First-principles data

formula	system	method	remark	change in outward dipole moment per cell from the initial surface to the transition state [e Å]	Hirshfeld charge of the reacting Br in the TS [e]	Hirshfeld charge of the reacting H in the TS [e]
Ge(100)(2×1) with two Br atoms per dimer (one on each Ge)	etch step (*Ge)GeBr3 + HBr(g) → *GeH + GeBr4(g) (HBr breaking the last Ge-Ge back bond; once the site has reacted with 2 Br2), 1.28 nm² cell	r²SCAN+rVV10	includes the strain of a crowded layer; other bonds change too; the saddle covers only a later part of the step	0.18	-0.09	-0.02